gaseous Se(vinyl)Cl, name: chloro(vinyl)selenium / binary-encounter-Bethe (BEB) theory on G0W0 levels//ωB97X-D3(BJ) (remark: not checked against measurements) / total electron-impact ionization cross section at 70 eV 12.9 Å² / total electron-impact ionization cross section at 100 eV 12.3 Å² / total electron-impact ionization cross section at 200 eV 9.34 Å² / total electron-impact ionization cross section at 500 eV 5.30 Å² / total electron-impact ionization cross section at 1000 eV 3.17 Å²